First-principles data

oxygen vacancy (V_O) in amorphous indium zinc oxide with In:Zn = 2:1 (independent structural model 4 with 168 atoms) was studied in HSE06 (relaxed in HSE06) (remark: a learned potential made the glass; not checked against measurements), where its long-range migration enthalpy Em from the ground-state site, q = +2 equals 1.23 eV.
Au replacing Al in aluminum nitride (AlN) (defect conc. 1E20/cm3, q = +1, 3 unpaired e⁻, directional avg., excl. free-carrier scattering) was studied in r2SCAN + T-matrix and Boltzmann transport (remark: this method missed its lab check on dopants that give free carriers; leaves out scattering by the defect's spin or reorientation), where its lattice thermal conductivity at 300 K with defect scattering from the mass difference only equals 120 W/mK.